compound, space group, theory, ε2^inter(0.5 eV), ε2^inter(0.75 eV), ε2^inter(1 eV), ε2^inter(1.25 eV), ε2^inter(1.5 eV), ε2^inter(2 eV)
Au5InTe, "P4/mmm, #123", r²SCAN, 93, 63, 37, 29, 20, 13